Calculated properties

[r2SCAN+rVV10] aluminum (100) surface, bare before adsorption, with 0.8 × 10¹⁴ O atoms/cm² adsorbed, lateral cell area of 1.27 nm² (remark: a rebuilt layer, which a real surface needn't reach): number of broken back bonds in the cell = 8
[r2SCAN+rVV10] HF-dosed-and-adsorbed Si(100)(2×1)-H (one H atop each dimer atom, 5.1 HF taken up per nm²), lateral cell area of 1.18 nm² (remark: a rebuilt layer, which a real surface needn't reach): number of broken back bonds in the cell = 9
[r2SCAN+rVV10] AlN(10-10), with one NH2 on each top Al and one H on each top N, after adsorbing 4.3 HF per nm², lateral cell area of 0.93 nm²: number of broken back bonds in the cell = 0.0
[r2SCAN+rVV10] (10-10)-oriented β-phase Si3N4 with 3 Cl in place of each of 1.5 N atoms per nm² of its originally bare surface, lateral cell area of 1.32 nm² (remark: a rebuilt layer, which a real surface needn't reach): number of broken back bonds in the cell = 3
[r2SCAN+rVV10] fluorinated m-HfO2(001) [7.6 bridging F nm⁻², 3.8 O nm⁻² → 2 F each], lateral cell area of 1.05 nm² (remark: the starting surface has a lower form): number of broken back bonds in the cell = 0.0
[r2SCAN+rVV10] Ru(0001) surface with a (2×2) quarter-monolayer oxygen overlayer at hcp sites and 11.9 subsequently adsorbed chlorine atoms per nm², lateral cell area of 1.01 nm² (remark: a rebuilt layer, which a real surface needn't reach): number of broken back bonds in the cell = 15
[r2SCAN+rVV10] copper (110) surface, bare before adsorption, with 11.2 × 10¹⁴ Br atoms/cm² adsorbed, lateral cell area of 0.72 nm² (remark: a rebuilt layer, which a real surface needn't reach): number of broken back bonds in the cell = 13
[r2SCAN+rVV10] molybdenum (110) surface, bare before adsorption, with 14.3 × 10¹⁴ N atoms/cm² adsorbed, lateral cell area of 0.84 nm² (remark: a rebuilt layer, which a real surface needn't reach): number of broken back bonds in the cell = 8
[r2SCAN+rVV10] initially bare wurtzite ZnO(10-10), after adsorbing 8.9 HF per nm², 1.34 nm² cell (remark: a rebuilt layer, which a real surface needn't reach): number of broken back bonds in the cell = 20
[r2SCAN+rVV10] rearranged fluorine-terminated β-Ga2O3(010) slab (terminal and bridging F) after HF adsorption at 5.8 molecules nm⁻², lateral cell area of 1.37 nm² (remark: a rebuilt layer, which a real surface needn't reach): number of broken back bonds in the cell = 16
[r2SCAN+rVV10] palladium (110) surface, bare before adsorption, with 2.3 × 10¹⁴ Cl atoms/cm² adsorbed, lateral cell area of 0.86 nm² (remark: its electronic state is in doubt; r2SCAN+rVV10's magnetism here may be an artefact): number of broken back bonds in the cell = 0.0
[r2SCAN+rVV10] otherwise bare In2O3(111) slab in the bixbyite structure carrying 1.7 adsorbed HF per nm², lateral cell area of 1.78 nm²: number of broken back bonds in the cell = 0.0